Simulation summary

| Formula | Symmetry | System | Theory | Remark | Result |
|---|---|---|---|---|---|
| AgCu2PS4 | Pmn21 | Au substituting for P, 1 in 4 | DFT-LDA | doubtful: it includes the strain energy of another functional's geometry | substitution energy 2.74 eV |
| Al6CuTi7 | No. 10 | neutral interstitial O atom, 28-atom cell | r2SCAN+rVV10 | - | electronic density of states near the Fermi level (within about 0.4 eV) 0.792 states/eV per atom |